{"formula": "cubic Sc3SnB", "sg": "Pm-3m", "xc": "r²SCAN", "formation energy [eV per atom]": -0.69}
{"formula": "SeO2", "sg": "P42/mbc", "xc": "HSE06+D3", "formation energy [eV per atom]": -0.66, "measured": "formation enthalpy -230 kJ/mol (298 K)"}
{"formula": "hexagonal Y3InN2", "sg": "P63/mmc", "xc": "r²SCAN", "formation energy [eV per atom]": -1.47}
{"formula": "monoclinic K22CaCu8O16", "sg": "C2", "xc": "r2SCAN+U", "formation energy [eV per atom]": -1.29}
{"formula": "CsCuO2", "sg": "I41/amd", "xc": "r2SCAN+U", "formation energy [eV per atom]": -1.11}
{"formula": "monoclinic LiCaMgFeO4", "sg": "P21/m", "xc": "r2SCAN+U+rVV10", "formation energy [eV per atom]": -2.47}
{"formula": "CuMgInTe3", "sg": "Cm", "xc": "r2SCAN+rVV10", "formation energy [eV per atom]": -0.54}
{"formula": "AuScTe", "sg": "P4/nmm", "xc": "r²SCAN", "formation energy [eV per atom]": -0.95}
{"formula": "monoclinic Mo2P (dimolybdenum phosphide)", "sg": "P21/m", "xc": "r²SCAN", "formation energy [eV per atom]": -0.45}
{"formula": "CsKSn2Sb2", "sg": "P3m1", "xc": "r2SCAN+rVV10", "formation energy [eV per atom]": -0.44}
{"formula": "monoclinic NaAlSi6O(CN2)4N6", "sg": "P21", "xc": "PBE0", "formation energy [eV per atom]": -0.83}
{"formula": "InNbO3", "sg": "R3m", "xc": "r2SCANh", "formation energy [eV per atom]": -2.29}